Computed values

At the r²SCAN level, tetragonal CaLu2H6 (space group I4/mmm, No. 139) shows an E_form of -0.70 eV atom⁻¹.